First-principles data

| Crystal | System | Theory | Remark | Result |
|---|---|---|---|---|
| Ir(acac)(CO)2* → Ir(acac)(CO)* + CO* on Ir(111)/NH (5.6 NH per nm²) | 1.61 nm² cell, acac: acetylacetonate | harmonic transition-state theory on optB88-vdW//rev-vdW-DF2 | the same calculation in rev-vdW-DF2 missed its lab check on clean surfaces' barriers; the layer has a lower arrangement that the search missed; the search may have missed a lower arrangement of the layer; may be too fast, as any rise to the separated fragments isn't counted | log10 of the forward rate constant in s⁻¹ at 200 °C 5.6; log10 of the forward rate constant in s⁻¹ at 300 °C 6.9; log10 of the forward rate constant in s⁻¹ at 400 °C 7.9; log10 of the reactive sticking coefficient at 300 °C, neglecting site blocking by the layer 0.0 |
| reaction Rh(cod)(Cp)* → Rh(cyclo[CCH2CH2CHCHCH2CH2CH])(Cp)* + H* on Rh(211) precovered with 7.9 NH per nm² | 1.78 nm² cell, cod: 1,5-cyclooctadiene | harmonic transition-state theory on r²SCAN+rVV10//rev-vdW-DF2 | the same calculation in rev-vdW-DF2 missed its lab check on clean surfaces' barriers; the slab's lower magnetic state isn't used; may be too fast, as any rise to the separated fragments isn't counted | log10 of the forward rate constant in s⁻¹ at 200 °C -0.2; log10 of the forward rate constant in s⁻¹ at 300 °C 2.0; log10 of the forward rate constant in s⁻¹ at 400 °C 3.6; log10 of the reactive sticking coefficient at 300 °C, neglecting site blocking by the layer -5.1 |
| reaction NH3* + F* → NH2* + HF* on Ru(0001) precovered with 13.8 O per nm² | A = 1.02 nm² | harmonic transition-state theory on optB88-vdW//rev-vdW-DF2 | the same calculation in rev-vdW-DF2 missed its lab check on clean surfaces' barriers; the layer rearranges into a higher form than its reference, and a lower one may exist | log10 of the forward rate constant in s⁻¹ at 200 °C, per site at unit coverages 8.6; log10 of the forward rate constant in s⁻¹ at 300 °C, per site at unit coverages 9.2; log10 of the forward rate constant in s⁻¹ at 400 °C, per site at unit coverages 9.7; base-10 logarithm of the per-site reverse rate constant in s⁻¹ at 300 °C and unit coverages 6.2 |